MS1 predicts that trigonal Ge8 Pb1 Si3 [P3m1, #156] (remark: doubtful: it includes the strain energy of another functional's geometry) has an enthalpy of formation of 0.1 eV per atom. RPA@r²SCAN predicts that monoclinic As1 Cs1 F4 [C2, #5] has an enthalpy of formation of -2.5 eV per atom. PET-OMAD-S (machine-learned potential) gives orthorhombic ordered Cu₂GeSe₁.₅S₁.₅ [Pmm2, #25] (Pmm2 atomic arrangement with 56% mixed pairs) an enthalpy of formation of -0.3 eV per atom. SOGGA11 gives monoclinic Cu2 La3 Zn4 [C2/m, #12] (remark: doubtful: it includes the strain energy of another functional's geometry) an enthalpy of formation of -0.3 eV per atom. r²SCAN+SOC gives orthorhombic Ba2 Ga1 Zn1 [Imm2, #44] (remark: doubtful: it includes the strain energy of another functional's geometry) an enthalpy of formation of -0.3 eV per atom. HSE06+D3(BJ) gives triclinic C₁₆H₂₂S₈ [P1̄, #2] (remark: doubtful: the cell isn't fully relaxed) an enthalpy of formation of 0.0 eV per atom. r²SCAN+rVV10+SOC gives rhombohedral Nb1 S6 Sn2 [R3̄, #148] (remark: doubtful: it includes the strain energy of another functional's geometry) an enthalpy of formation of -0.7 eV per atom. HSE06 gives Mg2PSb3 [Cmc21] an enthalpy of formation of -0.1 eV per atom.